Y$_6$As$_2$Te$_3$S (space group C2/m) by r2SCAN+rVV10 => absorption of a small sphere in water (400 to 700 nm) 16 μm²/μm³, absorption of a small sphere in water (700 to 1350 nm) 15 μm²/μm³
Fe$_2$NiSi (space group I4/mmm) by DFT-r2SCAN => absorption of a small sphere in water (400 to 700 nm) 17 μm²/μm³, absorption of a small sphere in water (700 to 1350 nm) 4.7 μm²/μm³
CaGaAl (space group P6$_3$mc) by DFT-r2SCAN => absorption of a small sphere in water (400 to 700 nm) 11 μm²/μm³, absorption of a small sphere in water (700 to 1350 nm) 1.1 μm²/μm³
Co$_2$Ga (space group I4/mmm) by DFT-r2SCAN => absorption of a small sphere in water (400 to 700 nm) 22 μm²/μm³, absorption of a small sphere in water (700 to 1350 nm) 6.2 μm²/μm³
ordered In$_{0.75}$Ga$_{0.25}$Te (space group I$\bar{4}$2m) by r2SCAN+rVV10 => absorption of a small sphere in water (400 to 700 nm) 6.0 μm²/μm³, absorption of a small sphere in water (700 to 1350 nm) 0.99 μm²/μm³
BaPd$_2$Au$_3$ (space group P6/mmm) by DFT-r2SCAN => absorption of a small sphere in water (400 to 700 nm) 19 μm²/μm³, absorption of a small sphere in water (700 to 1350 nm) 6.8 μm²/μm³
YCo2B2C (space group I4/mmm) by DFT-r2SCAN => absorption of a small sphere in water (400 to 700 nm) 17 μm²/μm³, absorption of a small sphere in water (700 to 1350 nm) 4.7 μm²/μm³
BaZnIn$_2$Sn (space group Imm2) by DFT-r2SCAN => absorption of a small sphere in water (400 to 700 nm) 13 μm²/μm³, absorption of a small sphere in water (700 to 1350 nm) 4.5 μm²/μm³
RhPd$_6$Pt (space group P4/mmm) by DFT-r2SCAN => absorption of a small sphere in water (400 to 700 nm) 12 μm²/μm³, absorption of a small sphere in water (700 to 1350 nm) 2.5 μm²/μm³
NbCuGe2 (space group P4/nmm) by DFT-r2SCAN => absorption of a small sphere in water (400 to 700 nm) 9.3 μm²/μm³, absorption of a small sphere in water (700 to 1350 nm) 3.0 μm²/μm³
Y3Cu4Zn2 (space group C2/m) by DFT-r2SCAN => absorption of a small sphere in water (400 to 700 nm) 36 μm²/μm³, absorption of a small sphere in water (700 to 1350 nm) 3.2 μm²/μm³
YScMo$_2$C$_3$ (space group Cm) by DFT-r2SCAN => absorption of a small sphere in water (400 to 700 nm) 14 μm²/μm³, absorption of a small sphere in water (700 to 1350 nm) 6.0 μm²/μm³